Calculations on the perovskite compound GdScO₃ (epitaxial (111) film, -2% in-plane biaxial strain, P21/c symmetry) with r2SCAN+rVV10 (remark: not checked against measurements) yield an average Gd–ligand bond length of 2.355 Å, a min. Gd bond length of 2.237 Å, an ECoN(Gd) of 6.1, a maximum displacement of gadolinium atoms from their ideal sites of 0.36 Å, an average Sc–ligand bond length of 2.083 Å and a min. Sc bond length of 2.068 Å.